| formula | space group | theory | remark | atomic volume [A^3/atom] |
|---|---|---|---|---|
| Ba4Pd8As4BiSb3 | Amm2 | PBEsol | doubtful: it relaxed to a cell whose proportions differ from the given one's by over 8% | 22.4 |
| Ag2SeS3Ta2O14 | Pm | rev-vdW-DF2 | - | 13.9 |
| W2RuIr4Cu | P3m1 | r2SCAN | - | 14.3 |
| GaAlPAs | Cm | PBEsol | - | 21.5 |
| Ag2Au6Al | Immm | PBEsol | - | 16.7 |
| Sr2Al2O5 | Ima2 | HSE06 | - | 12.4 |
| HfSi4Ge2C7 | Cm | PBEsol | - | 11.5 |
| InGa4As3Sb2 | R3m | r2SCAN | - | 26.3 |